We ran LAK on r2SCAN geometries on V-doped Si3Ge (P-4m2, 6.25% of Ge sites substituted, 7.5×10²⁰ cm⁻³) (ordered alloy, periodic array of neutral dopants, at the undoped r2SCAN lattice, no spin-orbit coupling) (remark: not checked against measurements) and found that its calculated mean energy of the majority-spin V d level in the gap above the valence band edge is 0.54 eV, its calculated lower band edge of the majority-channel V d gap level with respect to the VBM is 0.40 eV, its calculated top of the spin-majority V d states within the gap relative to the valence band maximum is 0.63 eV, its filling of the majority-spin V d level in the gap is 0.0 % and its V-projected weight of the spin-majority V d gap state is 83 %.